According to HSEsol, MgCdZn2Si2O8 (Pm) has a calculated band gap of 4.0 eV.
At the r2SCAN meta-GGA level, molybdenum at the niobium position (MoNb) in C15 NbCo2 (#227) (1 in 8) shows a lattice constant a of 6.658 Å, a mean distance from the doped site to its 16 nearest neighbours of 2.769 Å and a change in volume per atom of -0.558 %.
According to r2SCAN meta-GGA, gold at the platinum position (AuPt) (next to 2 Ag and 10 Pt) in Pt13Ag3 (#187) (1 in 26) has a substitution energy of 0.2 eV.
According to OFR2, α-Co2Si has a density of states within about 0.4 eV of the Fermi level of 0.809 states/eV per atom, a spin polarisation near the Fermi level of -10.97 % and a largest spin moment on one atom of 0.720 μB.
At the GGA-PBEsol level, VCrRuGa (#216) (remark: doubtful) shows a formation energy of -0.2 eV per atom.
According to r2SCAN meta-GGA, a neutral nitrogen vacancy defect (VN) (next to 3 Ta, 1 Ti and 2 Zr) in ZrTiTa2N4 (#25) (32-atom cell, from the pure elements) has a formation energy of 3.1 eV.
At the HSE06 hybrid DFT level, a neutral aluminum-on-iron antisite (AlFe) (next to 6 Fe) in Nb3Fe7CoAl (#156) (36-atom cell, from the pure elements) (remark: not the ground state; doubtful: it includes the strain energy of another functional's geometry) shows a formation energy of -0.8 eV.
At the GGA-PBEsol level, a neutral tin vacancy defect (VSn) in Pd2AuSn (#123) (32-atom cell, from the pure elements) shows a formation energy of 1.3 eV.